Calculated properties

crystal	case	functional	remark	dissociation energy (T = 0 K) [eV]
gas-phase dissociation W(CO)4(NMe3)⁺ (rearranged) → W(CO)3(NMe3) + CO⁺	-	ωB97M-V//ωB97X-D3(BJ)	not checked against measurements; far from the other functionals	9.12
gas-phase dissociation Pd(OH)(dmap)⁺ → Pd(OH) + dmap⁺ (rearranged)	dmap: 1-dimethylamino-2-propoxo	ωB97M-V//ωB97X-D3(BJ)	not checked against measurements; the ion is at best metastable	-0.37
gas-phase dissociation YCl2(NMe2)⁺ → YCl2 + NMe2⁺ (rearranged)	-	ωB97M-V//ωB97X-D3(BJ)	not checked against measurements	1.67
gas-phase dissociation Ti(SMe)4⁺ (rearranged) → Ti(SMe)3 + SMe⁺ (rearranged)	-	ωB97M-V//ωB97X-D3(BJ)	not checked against measurements; far from the other functionals	2.54
gas-phase dissociation PMe2(tBu)⁺ → PMe(tBu) + CH3⁺	-	ωB97M-V//ωB97X-D3(BJ)	not checked against measurements	5.37
the gas-phase dissociation La(NH2)(OEt)2⁻ → La(OEt)2 + NH2⁻	-	ωB97M-V//ωB97X-D3(BJ)	not checked against measurements	3.55
gas-phase dissociation TeMe(OSiMe3)⁺ → Te(OSiMe3) + CH3⁺	-	ωB97M-V//ωB97X-D3(BJ)	not checked against measurements	4.46
gas-phase dissociation MnCp(C2H4)(CO)2⁻ (in loosely held pieces) → Mn(C2H4)(CO)2 + Cp⁻	-	ωB97M-V//ωB97X-D3(BJ)	not checked against measurements; the double hybrid and the other functionals disagree	2.12
gas-phase dissociation CoCp(CO)(SMe2)⁺ → Co(CO)(SMe2)⁺ + Cp	-	ωB97M-V//ωB97X-D3(BJ)	not checked against measurements; the double hybrid and the other functionals disagree	2.91
the gas-phase dissociation MgCl(NEtMe)⁺ → Mg(NEtMe)⁺ (rearranged) + Cl	-	ωB97M-V//ωB97X-D3(BJ)	not checked against measurements	4.04
gas-phase fragmentation [TiCl4(AsH3)]⁻ (weakly associated fragments) → [TiCl3(AsH3)]⁻ + Cl	-	ωB97M-V//ωB97X-D3(BJ)	not checked against measurements; unsure, as CCSD(T) disagrees	4.27
the gas-phase dissociation Sb(SMe)3⁺ → Sb(SMe)2 + SMe⁺ (rearranged)	-	ωB97M-V//ωB97X-D3(BJ)	not checked against measurements	2.26
gas-phase dissociation Ti(OMe)4(NHMe2)⁺ (in loosely held pieces) → Ti(OMe)4 + HNMe2⁺	-	ωB97M-V//ωB97X-D3(BJ)	not checked against measurements; DFT may falsely share the charge between the ion's pieces	1.27
gas-phase dissociation Zr(OMe)3(OSiMe3)⁺ → Zr(OMe)3 + OSiMe3⁺ (rearranged)	-	ωB97M-V//ωB97X-D3(BJ)	not checked against measurements	2.85
gas-phase dissociation SbH2(NEt2)⁺ → SbH2⁺ + NEt2	-	ωB97M-V//ωB97X-D3(BJ)	not checked against measurements; the ion is at best metastable	3.21
gas-phase dissociation Zr(NHtBu)(OMe)3⁺ → Zr(OMe)3 + NHtBu⁺ (rearranged)	-	ωB97M-V//ωB97X-D3(BJ)	not checked against measurements	1.54